First-principles data

the reaction SiH3OCH3* → SiH2OCH3* + H* on Si-terminated ZrSi2(021) (axes c < a < b); RPBE//rev-vdW-DF2 (remark: the reactant is unbound in this method, so this means little); barrier height from the adsorbed reactant to the transition state: 0.25 eV
Ruddlesden-Popper Ca5Ti4O13, stress-free, space group Cmc21; DFT (PBEsol) (remark: not checked against measurements); lowest non-acoustic phonon frequency at the gamma point (44-atom cell, LO-TO splitting omitted): 42 cm^-1; Gamma-point frequency of the top optical branch (44-atom cell, nonanalytic term omitted): 792 cm^-1
gaseous Te(OH)(OtBu), name: (tert-butoxo)(hydroxo)tellurium; G0W0@ωB97X-D3(BJ)//ωB97X-D3(BJ) (remark: not checked against measurements); electron binding energy of occupied level 14, numbered downward from the highest with degenerate levels taken together: 18.1 eV; electron binding energy of occupied level 15, numbered downward from the highest with degenerate levels taken together: 20.2 eV; electron binding energy of occupied level 16, numbered downward from the highest with degenerate levels taken together: 22.5 eV; electron binding energy of occupied level 17, numbered downward from the highest with degenerate levels taken together: 25.0 eV; electron binding energy of occupied level 18, numbered downward from the highest with degenerate levels taken together: 30.6 eV
gaseous silicon difluoride (SiF2), F atom (bonded to Si; one of 2 alike), isolated gas-phase molecule; CCSD(T) with a fixed core hole on r2SCAN+rVV10 geometries; F 1s core-electron binding energy shift (ΔCEBE) relative to F bound to H in an isolated HF molecule: -1.08 eV
bare rutile TiO2(110), ordered monolayer of the carboxylic acid C11H5F17O2 (R-COOH → RCOO* + H*, R = 1H,1H,2H,2H-perfluorodecyl, H* on a surface anion), coverage 3.49 molecules nm⁻², 2 per surface cell; BEEF-vdW on rev-vdW-DF2 geometries (remark: this kind of calculation missed its lab check; sensitive to the slab's thickness; such changes were mostly too negative; protons moved, so the layer isn't quite the equation's product); ΔΦ (vacuum level shift, no band bending): 0.29 eV
sinoite (N2OSi2), substitutional Ni impurity at the Si site, charge -1, spin 3/2, about C1 symmetry, nucleus: Ni with 1 O at 1.78 Å and 3 N at 1.87 to 1.88 Å, part of the defect and with the most spin; PBEsol on HSE06 geometries (remark: transition-metal guests' couplings missed their lab check; the orbital term is left out, and may be large); ⁶¹Ni anisotropic hyperfine interaction constant b (A∥ = a + 2b): -10.3 MHz
2H-MoS2 [P6_3/mmc, no. 194], C-F pair (C_S–F_S), 2H polytype, at the measured lattice, charge -1, Cs symmetry, local vibrational mode: the 3rd highest of 4; RPBE; harmonic frequency: 610 cm^-1
atomic Sn incorporated interstitially in a-C:H ([H] = 36 at.%), charge state 0, averaged over the lowest-energy site in each cell; DD-PBE0 on r2SCAN geometries (remark: not checked against measurements; the glass is a bond-switching model); solution energy relative to a free Sn atom: -1.47 eV